When N<sub>2</sub>PaSr<sub>2</sub> (space group P-3m1) is calculated with anisotropic Eliashberg theory in PBEsol, the anisotropic Eliashberg T<sub>c</sub> is 0.4 K.

We ran anisotropic Eliashberg theory in PBEsol on PaRh6As4 (space group No. 187) and found that its anisotropic Eliashberg T<sub>c</sub> is 1.9 K.

When AsCaRu<sub>2</sub>Si (space group I4mm) is calculated with anisotropic Eliashberg theory in PBEsol, the anisotropic Eliashberg T<sub>c</sub> is 0.2 K.

We ran anisotropic Eliashberg theory in PBEsol on C15 CaNi<sub>2</sub> (space group Fd-3m) and found that its anisotropic Eliashberg T<sub>c</sub> is 0.0 K.

We ran anisotropic Eliashberg theory in PBEsol on CuIrPtZr (space group Pmmm) and found that its anisotropic Eliashberg T<sub>c</sub> is 0.0 K.

We ran anisotropic Eliashberg theory in PBEsol on Mg<sub>2</sub>PdPrSn (space group I4/mmm) and found that its anisotropic Eliashberg T<sub>c</sub> is 0.0 K.